Simulation summary

B3PW91 predicts that rubidium lithium tungsten oxide (RbLiWO4) [I-4] has a theoretical smallest direct gap of 6.852 eV.

GGA-PBEsol predicts that iridium silicide (Ir5Si) [Cmmm] (keeping the Co5Si lattice) has a lowest optical phonon at the zone centre (negative if imaginary) of 203.1 cm⁻¹.

HSE06+D3(BJ) gives tin zirconium selenide (Sn2ZrSe6) [R-3] a volume of 25 Å³/atom.

HSE06 hybrid DFT gives 9R-barium ruthenium trioxide (under uniaxial strain of +1.6% in the [0001] direction) a density of states within about 0.4 eV of the Fermi level of 0.365 states/eV per atom, an energy relative to the unstrained cell of 2.565 meV/atom and a uniaxial stress, positive in tension of 3.748 GPa.

HSE06 hybrid DFT gives cesium potassium thallium chloride (CsK2TlCl4) [P2/m] ((001) in-plane biaxial strain of +0.8%) a volume of 36 Å³/atom.

GGA-PBEsol predicts that La2SSe2 [Immm] has an energy of formation of -2.0 eV/atom.

GGA-PBEsol gives the Hf-Cu-Ga compound Hf2CuGa [Amm2] a bulk modulus of 137 GPa.

WC predicts that the Sr-Cu compound SrCu5 [F-43m] (keeping the SrAu5 lattice) has a density of states within about 0.2 eV of the Fermi level of 0.489 states/eV per atom.

HSE06 hybrid DFT predicts that Al4N2PAs [R3m] has a density of states within about 0.2 eV of the Fermi level of 0.061 states/eV per atom.

HSE06 hybrid DFT predicts that TaNb2Si2C5 [P3m1] has a theoretical band gap of 0.0 eV.

r2SCAN meta-GGA gives zirconium oxide (Zr2O) [Pnnm] a volume of 16 Å³/atom.

HSE06 hybrid DFT gives gold oxide (Au3O) [P-31m] a volume of 16 Å³/atom.

HSE06 hybrid DFT predicts that cadmium lead zinc selenide (CdPb2Zn2Se5) [R3m] has a mean electron mass of 0.62 m_e.

r2SCAN meta-GGA gives BaTeS2 [P4mm] a volume of 29 Å³/atom.

r2SCAN meta-GGA gives the Ti-Zn-In compound TiZnIn2 [P4/mmm] a density of states within about 0.2 eV of the Fermi level of 0.309 states/eV per atom, a mean Fermi velocity of 6.413 10⁵ m/s, a Drude plasma energy (mean over directions) of 4.586 eV, a Drude plasma energy (in the basal plane) of 4.548 eV, a Drude plasma energy (along c) of 4.660 eV and a resistivity times mean free path, ρλ (mean over directions) of 17.14 10⁻¹⁶ Ω m².

r2SCAN meta-GGA gives L12 Ag3Mg [Pm-3m] an energy of formation of -0.1 eV/atom.